With HSE06, we obtain for Br4 F2 Hf1 Zr1 in P2/m a computed smallest direct band-gap energy E_g,dir of 1.31 eV. Calculations on Br6 K2 W1 in I4/m with r2SCAN+U yield a formation energy of -1.25 eV/atom. Experiment gives Br6 K2 W1 (phase not stated) a formation enthalpy of -1085 kJ/mol (single crystal, 298 K). Calculations on Al1 B2 La1 O6 in R-3 with HSE06 yield a V/N of 10.5 Å³/atom. Calculations on O4 Rb2 U1 in I4/mmm with r2SCAN yield a V/N of 18.9 Å³/atom. Calculations on Al1 O1 Y1 in P4/nmm with PBE yield a V/N of 19.7 Å³/atom. With PBE, we obtain for Ca1 H6 La1 Mn1 in F-43m a crystal density of 4.24 g/cc, a decomposition energy (negative if stable) of -48 meV atom⁻¹ and an atomization energy per atom of 3.15 eV/atom. Calculations on P3 S4 U8 in R-3m with r2SCAN yield a V/N of 23.7 Å³/atom. With r2SCAN+rVV10, we obtain for CsRbThBr6 in I-4 a net magnetization of 0.00 μ_B/atom.